Calculated properties

According to DFT-PBEsol, a neutral vacancy on the Sn sublattice (site 2 of 4) in SnSi2 (space group P3m1) (36 atoms/cell) has a DOS within ~0.4 eV of EF of 0.226 states/eV per atom.

According to DFT (LDA), neutral P on the Hg site in HgP4 (space group P21/c) (40 atoms/cell) has a total magnetic moment per cell of 0.924 Bohr magnetons and a largest single-site spin moment (m_max) of 0.368 Bohr magnetons.